Compound; Symmetry; Case; Method; Remark; Result
C2 Ga1 Hf4 Se1; P-6m2, #187; -; r2SCAN; -; "lattice parameter along the a axis 3.356 Å; lattice parameter c 13.16 Å"
(11-20) Br1 Cu1 O2 Sr2 surface; R-3m, #166; 4.0 Å film; PBEsol+U+D3; -; calculated electronic band gap 2.4 eV
Mg6InGa5; C2/m; (010) surface, 19.3 Å film; r²SCAN+D3(BJ); doubtful: it includes the strain energy of another functional's geometry; surface energy σ 1.0 J/m^2
La4 Po1 Te3; Pm-3m, #221; substitutional bismuth on the polonium site (Bi_Po), 1 in 4; r2SCAN; -; average DOS within approximately ±0.4 eV of the Fermi level 0.685 states/eV per atom
Ru3RhAl4; P4/mmm; Zn substituting for Al (next to 4 Rh and 4 Ru), 1 in 16; PBEsol; -; substitutional energy 1.5 eV
(10-10) Ga1 Mn3 surface; P6_3/mmc, #194; 8.8 Å film; HSE12s; "not the ground state; doubtful"; work function φ 4.5 eV
(010) O2 Sr1 surface; Immm, #71; 10.9 Å film; HSE06; -; valence band maximum below the vacuum level 4.7 eV
Au1 La4 Pt3; Pmm2, #25; neutral lanthanum-site vacancy (V_La) (next to 2 Au and 5 Pt), 32-atom cell, from the pure elements; r²SCAN+SOC; doubtful: it includes the strain energy of another functional's geometry; energy of formation 3.4 eV
(11-20) Co3 Ni1 Pt2 Si3 surface; P3m1, #156; 3.8 Å film; PBEsol; -; work function φ 5.1 eV
Sn1 Te8 Zr3; P6_3mc, #186; -; vdW-DF-cx; -; average DOS within approximately ±0.4 eV of the Fermi level 0.429 states/eV per atom
Ba3NiN2O; P4/mmm; P substituting for O, 1 in 4; PBEsol+DMFT; -; "max. long-lived d moment (PM state) 0.431 Bohr magnetons; largest instantaneous d-electron local moment 1.099 Bohr magnetons"
Ti3Ir2PdZnIn2; Amm2; -; PBEsol; -; E_form -0.5 eV per atom
Al1 F2 Ga1 S2; Pm, #6; -; rVV10; -; V/N 19 Å^3/atom
(100) Cu1 Ir8 surface; I4/mmm, #139; 16.2 Å film; r2SCAN; -; surface energy σ 3.1 J/m^2
(001) Mg4 O5 V1 surface; I4/m, #87; 8.5 Å film; PBEsol; not the ground state; work function φ 1.8 eV
Au1 Ga3 Sc2; P3m1, #156; -; r2SCAN; -; "lattice parameter along the a axis 4.324 Å; lattice parameter c 6.775 Å; density 7.508 g/cc; average nearest-neighbor distance 2.661 Å; minimum distance between any two atoms 2.564 Å"